DFT results

Q: What does rev-vdW-DF2 give for Al(C₂H₅)₃* on Al-terminated θ-CuAl₂(001) with 8.2 Cl* per nm² already present (1.46 nm² cell) (remark: this method missed its lab check on clean surfaces; the surface itself rearranges; it binds differently on the clean surface)?
A: The change in adsorption energy from the clean surface (positive if weaker) is 0.57 eV.

Q: What does r²SCAN give for the Oᵢ defect in CaSi (Cmcm, no. 63) (remark: not checked against measurements)?
A: The formation energy relative to that of O's most stable site (extreme Ca-rich limit, where a native defect costs no energy) is 0.55 eV, the formation energy relative to that of O's most stable site (extreme Si-rich limit, where a native defect costs no energy) is 0.00 eV and the formation energy relative to that of O's most stable site (chemical potentials midway between their two extremes) is 0.00 eV.

Q: What does r2SCAN+rVV10 give for an O atom (in C5CrO5; bonded to C; one of 5 alike) of reacted Cr(CO)6 (split into C5CrO5 (on Cu) and CO (on Cu)) on clean Cu(111) (coverage 1.14 per nm²) (remark: other products may be lower)?
A: The bond length O-C is 1.15 Å and the height above the adsorbate-free surface's top heavy atom is 2.9 Å.

Q: What does HSE06-D3//r2SCAN+rVV10 give for aniline adsorbed on hydroxylated monoclinic HfO2(001), with 7.6 bridging OH per nm² (coverage 0.95 per nm², intact) (remark: not checked against measurements)?
A: The adsorption energy (negative if bound) is -1.35 eV.

Q: What does r2SCAN ΔSCF on r2SCAN+rVV10 geometries give for a C atom (in CO; bonded to O, and to Si of the surface) of reacted Mo(CO)6 (split into C5MoO5 (on Si) and CO (on Si)) on adsorbate-free Si(100) with buckled Si-Si dimers in a p(2×2) arrangement (coverage 0.85 per nm²) (remark: its lab check passed, but had no case like this; other products may be lower; less sure, as electrons probably drifted into a level that the hole pulls down)?
A: The core-level C 1s binding energy (from the vacuum level of the adsorbate-free surface, calibrated to one measured line) is 291.75 eV.

Q: What does harmonic transition-state theory on r2SCAN+rVV10//rev-vdW-DF2 give for the reaction Zr(N(CH3)2)* + H* → Zr* + HN(CH3)2* on Si-terminated ZrSi2(021) (axes c < a < b) (remark: the same calculation in rev-vdW-DF2 missed its lab check on barriers)?
A: The log10 of the forward rate constant in s⁻¹ (200 °C, per site at unit coverages) is -11.7, the log10 of the forward rate constant in s⁻¹ (300 °C, per site at unit coverages) is -7.6, the log10 of the forward rate constant in s⁻¹ (400 °C, per site at unit coverages) is -4.7 and the log10 of the backward rate constant in s⁻¹ (300 °C, per site at unit coverages) is 3.8.

Q: What does LAK on r2SCAN geometries give for an In atom (bonded to 6 O; 3.57 Å from the defect) at an O vacancy holding one H (charge +1; as H on metal; the missing O was bonded to 2 In and 1 Ga; nearest metals Ga at 1.6 Å, In at 2.2 Å, In at 2.6 Å, In at 3.2 Å and In at 3.6 Å) in amorphous 3:1:1 indium-gallium-zinc oxide (remark: such values missed their lab check, which had only other elements; a learned potential made the glass)?
A: The quadrupole coupling C_Q of ¹¹⁵In is -166 MHz.

Q: What does HISS give for O interstitial in amorphous In-Ga-Zn-O (In:Ga:Zn = 1:3:6) (at a site where it rests at charge 0 as a peroxide ion, with O bonded to Ga at 1.95 Å, Zn at 2.00 Å, Zn at 2.23 Å, and O bonded to In at 2.31 Å, In at 2.36 Å, Fermi level at the conduction band minimum, against ½O2) (remark: a learned potential made the glass; not checked against measurements, and a related check on crystals missed; one site in one model; includes a lasting rearrangement of the glass)?
A: The formation energy (charge -2) is -2.13 eV.